ordered Cd₀.₆Zn₀.₄Se₀.₂Te₀.₈ (Imm2), (010)-oriented surface, 4.4 Å thin film | HISS | computed band gap 2.7 eV
Hf₂ZrNi (P4/mmm), (110)-oriented surface, 8.9 Å thin film | HSE12 | computed band gap 0.0 eV